First-principles data

According to HSE06, NaCl-type SrS has a computed energy gap of 3.4 eV. Experimentally, it has a band gap of 4.1 eV (298 K). According to r2SCAN+rVV10, In2HfBr6 in R-3 has a ΔEf of -1.2 eV per atom. At the r2SCAN level, the (100) surface of ZrRhGe in Pnma shows a work function φ of 2.8 eV. At the G₀W₀@r2SCAN (with r2SCAN's spin-orbit coupling added) level, orthorhombic Na₂MgBr₂Cl₂ in Pbam shows a computed G0W0+SOC direct band gap of 7.14 eV and a smallest vertical gap minus band gap by single-shot GW including spin-orbit effects of 0.00 eV.